First-principles data

rev-vdW-DF2 predicts that CH3CH(CH3)OH on Mo(110) in the presence of preadsorbed Cp (2.3 × 10¹⁴ cm⁻²) (simulation cell of 1.75 nm² in the surface plane) (remark: this method missed its lab check on clean surfaces) has an adsorption energy (negative if bound) of -0.81 eV.
PBEsol with a finer k-mesh on r2SCAN+rVV10 geometries gives a wurtzite Al0.67Sc0.33N(0001) film sandwiched between Ti-terminated TiN(111) electrodes under short-circuit conditions (8 cation planes thick, ordered alloy with zigzag chains of the rarer cation, rock-salt TiN strained to fit the film, single domain, with 1/3 F added for each outermost cation at its top interface, polarized away from the top interface) (remark: the same calculation in HSE06 missed its lab check; the electrode is strained by up to 5.6%; an interface reacted; a band edge is near the Fermi level in r2SCAN+rVV10, so carriers may spill into the film) an electron barrier (interface that the polarization points away from) of 0.09 eV, an electron barrier (interface that the polarization points toward) of 1.53 eV, a hole barrier (interface that the polarization points away from) of 2.72 eV and a hole barrier (interface that the polarization points toward) of 1.28 eV.
r2SCAN on r2SCAN+rVV10 geometries predicts that an F atom (in F5W; bonded to W; F-W 1.87 Å; one of 2 alike) of reacted WF6 (split into F5W (on Ga and O) and F (on Ga)) on bare β-Ga2O3(010) (coverage 0.73 per nm²) (remark: the surface is metastable, as it has a lower form; other products may be lower) has a Bader charge of F (ground state) of -0.60 e, a Bader charge of F (with the core hole, counting its charge) of 0.04 e and an adsorbate's gain of Bader electrons with the core hole (which overstates the charge transfer) of 0.31.
DFT-PBEsol gives HfO2:Ti (Pca2₁, Ti on 12.5% of cation sites) ((111) film, in-plane biaxial strain -2%, a single quasi-random Hf28Ti4O64 configuration, best (lowest) unconstrained path found for reversing P in 32 f.u.) (remark: not checked against measurements) a switching barrier of 20.4 meV per formula unit.
HSE06-D3(BJ)//r2SCAN+rVV10 predicts that the reaction La(OCH3)2* + Cl* → La vacancy + LaCl(OCH3)2(g) at a top La atom (originally bonded to 8 Cl) on LaCl3 (10-10) (lateral cell area of 1.96 nm²) (remark: not checked against measurements) has a desorption energy of the etch product of 4.99 eV.
HISS predicts that H interstitial in amorphous In-Sb-O (In:Sb = 5:1) (EF at the CBM, referenced to ½H2) (remark: a learned potential made the glass; not checked against measurements; some of its traps are shallow in r2SCAN, and may ionise in a larger cell) has a standard deviation over sites of the formation energy (charge -1) of 0.52 eV.
harmonic transition-state theory on RPBE//rev-vdW-DF2 gives the reaction Rh(EtCp)(cod)* + H* → Rh(cod)* + EtCpH* on Rh(100) (EtCpH: 1-ethylcyclopentadiene, cod: 1,5-cyclooctadiene) (remark: an adsorbed state has a lower form, perhaps behind a barrier; the program warned about an electronic state; only an estimate, as no saddle converged) a log10 of the forward rate constant in s⁻¹ (200 °C, per site at unit coverages) of 1.3, a log10 of the forward rate constant in s⁻¹ (300 °C, per site at unit coverages) of 3.3 and a log10 of the forward rate constant in s⁻¹ (400 °C, per site at unit coverages) of 4.6.
PBEsol ΔSCF on r2SCAN geometries predicts that Y on La's site next to Y on La's site in hexagonal La2O3 (P-3m1) (charge 0, atom: Y with 7 O at 2.24 to 2.74 Å, part of the defect) (remark: such values missed their lab check, which had only other elements) has a core-level Y 3d binding-energy shift (relative to Y on La's site at charge 0) of -0.03 eV.
DFT-HSE06 predicts that a Si atom (bonded to 3 C at 1.90 to 1.96 Å and 1 Si at 2.52 Å; 2.2 Å from the defect's centre; 0.6 Å into the 4H-SiC from the interface) at an O vacancy with added H (charge -1; 0.8 Å into the amorphous SiO2 from the interface) in a stack of SiO2 on 4H-SiC(11-20) (remark: one small model of the interface; its carriers may lie in a trap of the stack's own; the passivant doesn't stay bonded at the defect) has an intrinsic-atomic-orbital (IAO) charge of Si (ground state) of 0.71 e.
r2SCAN+rVV10//rev-vdW-DF2 predicts that TiF4(ads) on Al3Ti(110) with Al termination and a precoverage of 17.1 Al/nm² (simulation cell of 1.4 nm² in the surface plane) (remark: the same calculation in rev-vdW-DF2 missed its lab check on clean surfaces; it binds differently on the clean surface) has a change in adsorption energy from the clean surface (positive if weaker) of 1.92 eV.
DD-r2SCAN gives the point defect Nb_{Ga} in zinc blende GaP (F-43m, no. 216) (M_tot = 1 μ_B at q = +1, M_tot = 2 μ_B at q = 0) a mass-weighted displacement ΔQ between the charge states (+1/0) of 1.11 amu^½ Å and a largest displacement of an atom between the charge states (+1/0) of 0.04 Å.
DFT (LDA) predicts that Hf0.5Zr0.5O2 in the antipolar Pbca structure with a cation-site Ce doping level of 12.5% (in-plane cell vectors of the polar phase's (001) plane scaled by +2% biaxial strain, own orientation of lowest energy, one special quasi-random Hf14Zr14Ce4O64 cell) (remark: not checked against measurements) has a shortest edge of the pseudocubic cell of 4.946 Å, a middle edge of the pseudocubic cell of 5.151 Å and a longest edge of the pseudocubic cell of 5.335 Å.
DFT-r2SCAN gives the (Cl_{C}–Sc_{Si}) defect complex in 4H-SiC (P6_3mc, no. 186) (4H polytype, charge -2, C1 symmetry, atom: the defect's Cl, with 3 Si and 1 Sc as neighbours) an on-site force constant (stiffest axis, with all other atoms held) of 17.3 eV/Å², an on-site force constant (middle axis, with all other atoms held) of 12.1 eV/Å² and an on-site force constant (softest axis, with all other atoms held) of 7.09 eV/Å².
r2SCAN+rVV10 predicts that polar orthorhombic (Pca21) Hf0.5Zr0.5O2 with Tm on 6.25% of the cation sites and compensating vacancies on 1.56% of the O sites (stress-free, one quasi-random Hf15Zr15Tm2O63 cell, uniform polarization reversal with oxygen crossing the cation planes, through Pbcm) (remark: this method missed its lab check; real films switch at far lower fields) has an intrinsic coercive field from the path's steepest slope (forward) of 17.6 MV/cm and an intrinsic coercive field from the path's steepest slope (backward) of 15.8 MV/cm.
HSE06 on r2SCAN geometries gives an In atom (neighbours O at 2.11, 2.17, 2.23, 2.26, 2.38 and 2.61 Å; H at 1.86 Å; nearest metal Ga at 3.00 Å; 1.86 Å from the defect) at an O vacancy with one H 2.6 Å away (charge -1; as H on metal; the missing O was bonded to 2 In and 1 Ga; the metals nearest to the vacant site are In at 1.4 Å, In at 1.9 Å, Ga at 2.2 Å, In at 3.4 Å and In at 3.4 Å) in non-crystalline In-Ga oxide of metal composition In:Ga = 2:1 (remark: such values missed their lab check, which had only other elements; a learned potential made the glass; metals trap two of the electrons, and in HSE06 such forms are almost never as stable as charge +1) a quadrupole coupling C_Q of ¹¹⁵In of 249 MHz and a field-gradient asymmetry η of 0.72.
DFT-HSE06 predicts that an O vacancy with 2 N in place of 2 O beside it near the interface of orthorhombic HfO2(100) on amorphous SiO2 (0.7 Å into the orthorhombic HfO2 from interface 1) (remark: one site in one model; this method missed its lab check) has an isotropic N-14 hyperfine coupling of the atom with the most spin (charge state +1) of 28.6 MHz.